crystal; case; functional; remark; molecular adsorption energy (negative if bound) [eV]
amorphous SiO2 with 4.1 OH/nm²; "bis(cyclopentadienyl)ruthenium adsorbed on a full inhibitor layer of (dimethylamino)trimethylsilane (bound by SiMe3(NMe2) + H* → SiC3H9* + C2H7N; 2.8 per nm²), surface cell area 1.45 nm²"; HSE06-D3(BJ)//r2SCAN+rVV10; "not checked against measurements; one patch of a glass that a learned potential made; the slab has a lower form"; -0.56